| compound | symmetry | theory | calculated energy band gap [eV] |
|---|---|---|---|
| monoclinic lithium metatitanate | C2/c, #15 | HSEsol | 3.99 |